Calculated properties

When BiMg2TaO6 (R3) is calculated with an optimally tuned hybrid with spin-orbit coupling, the theoretical electronic band gap is 3.85 eV. We ran GW (G0W0@HSE06) on RuOsTe4 (P21/c) (start: HSE06) and found that its theoretical electronic band gap is 0.46 eV. We ran r2SCAN0 on spinel ZnSc2O4 and found that its theoretical electronic band gap is 6.10 eV. When PbSnP4N8 (Pc) is calculated with G0W0 with spin-orbit coupling, the theoretical electronic band gap is 3.81 eV.